## Tl(PF<sub>6</sub>)Ar<sub>2</sub> in No. 127
HSE06 results
computed minimum direct band gap: 7.30 eV

## CaPt<sub>3</sub>O<sub>6</sub> in No. 65
r2SCAN results
computed minimum direct band gap: 0.31 eV